1. the reactant complex of the gas-phase protolysis MoOCl3 + HN(CH3)2 → MoO(N(CH3)2)Cl2 + HCl, doublet: ωB97X-D3(BJ) H-Cl distance (bond that the reaction forms) 2.59 Å, H-Cl Mayer bond order (bond that the reaction forms) 0.00
2. otherwise H-passivated 3C-SiC(001)-2×1, reaction H(g) + SiH2Cl* → SiH2* + HCl(g) (abstraction by a radical) at a surface Si atom, adjacent Si-H group, surface supercell of 1.52 nm²: r2SCAN+rVV10 (remark: not checked against measurements) adsorption energy before reaction (negative if bound) -0.09 eV, reaction energy (from the separated reactants to the separated products) 0.05 eV, reaction energy (from the separated reactants to the adsorbed products, before desorption) -0.08 eV, desorption energy of the gaseous product 0.13 eV
3. gaseous Cr(CO)4(PMe3), name: tetracarbonyl(trimethylphosphine)chromium: binary-encounter-Bethe (BEB) theory on Hartree-Fock orbitals with an ωB97M-V threshold (remark: not checked against measurements; its ionization threshold is unsure) peak total electron-impact ionization cross section 25.5 Å², electron energy at the peak of the ionization cross section 87 eV
4. monoclinic HfO2 (P21/c), N on O's site next to Ta on Hf's site, in its lowest form at each charge: HSE06 (remark: not checked against measurements) relaxation volume (charge -1, Fermi level at the valence band top) 0.2 Å³, relaxation volume (charge -1, Fermi level at the conduction band bottom) 0.2 Å³
5. polar Pca2₁ phase of ZrO2 with 12.5 cat.% Gd and compensating vacancies on 3.12% of O sites, in-plane cell vectors of the polar phase's (111) plane scaled by 0% biaxial strain, own orientation of lowest energy, one special quasi-random Zr28Gd4O62 cell: r2SCAN (remark: not checked against measurements; a more distorted form of the stress-free polar phase is lower) energy relative to the polar Pca21 film 0.0 meV per formula unit
6. hydroxylated alpha-phase Al2O3 (0001) with 15.3 × 10¹⁴ bridging OH groups per cm², O atom (in a molecule with no bond to the surface; bonded to C; accepting 2 H bonds from O) of intact adsorbed benzaldehyde, θ = 0.73 nm⁻²: r2SCAN on r2SCAN+rVV10 geometries Bader charge of O (ground state) -1.18 e
7. amorphous InGaZnO_x (In/Ga/Zn molar ratio 2/1/1), O atom (neighbours Zn at 1.99 Å (which has 4 O), Zn at 2.04 Å (4 O), In at 2.11 Å (4 O), In at 2.23 Å (6 O)), defect-free, melt-quenched sample 8: r2SCAN ΔSCF (remark: not checked against measurements; a learned potential made the glass) core-level O 1s binding-energy shift (relative to its element's mean in the defect-free film) 0.61 eV
8. alpha-cristobalite SiO2 (101) surface carrying 4.9 × 10¹⁴ single silanols/cm², band of the C-C stretch of CH3 bonded to C (the 3rd highest in wavenumber of 3 such; 2 modes per cell) at the reacting site after the step O-H* + Mo(NtBu)2(NMe2)2 → O-Mo(NtBu)2(NMe2)* + HNMe2, 1.6 nm² surface cell: PBEsol (remark: not checked against measurements; the product may have lower forms; rough, from few k-points) infrared intensity (per cell, summed over both in-plane directions) 48 km/mol
9. baddeleyite (zirconia), scandium–vacancy complex (Sc_Zr–V_O), charge +2, spin 1/2, on the O site with 3 Zr at a mean 2.09 Å, about C1 symmetry, nucleus: Zr with 6 O at 2.03 to 2.26 Å, 3.61 Å from the atom with the most spin: HSE06 net spin on the atom (in its Voronoi cell) -0.001 electrons, net d spin on the atom (in its PAW sphere) -0.001 electrons
10. hydroxylated wurtzite ZnO(0001), with 5.6 bridging OH per nm², surface O atom (bonded to 2 H and Zn; donating an H bond to O; 0.6 Å above the adsorbate-free surface's top heavy atom) beside intact adsorbed CO2, coverage 0.92 per nm²: r2SCAN on r2SCAN+rVV10 geometries (remark: the slab has an unscreened polarization field; a bond of the surface opens) Bader charge of O (ground state) -1.31 e, Bader charge of O (with the core hole, counting its charge) -0.81 e
11. amorphous GeSe network, reaction Ge-Se + HCl → Ge-Cl + H-Se of one molecule with one Ge-Se bond, at one 2.48 Å bond picked for a low product, with the attacked Ge bonded to 2 Se and 2 Ge, and the leaving Se to 2 Ge at an angle of 86° to the bond, in the product: r2SCAN+rVV10 (remark: a learned potential made the glass; other bonds change too; the molecule splits at another bond first) Bader charge of the attacked Ge 0.60 e, Bader charge of the leaving Se -0.12 e, Bader charge of the molecule's Cl -0.58 e, Bader charge of the transferred H -0.07 e
12. molybdenum (100) (clean starting surface, added fluorine coverage 2.5 nm⁻²), recoil ejection of Mo from the surface, outward normal recoil of Mo (9 Mo-Mo, 1 Mo-F surface bonds, depth 1.70 Å below the top atom), cell area 0.79 nm², 0 K: r2SCAN molecular dynamics (remark: this method missed its lab check on differences between elements' cohesive energies; it probably has to squeeze past another atom) threshold recoil energy 7.10 eV, ratio of the threshold recoil energy to the frozen-atom removal energy 0.99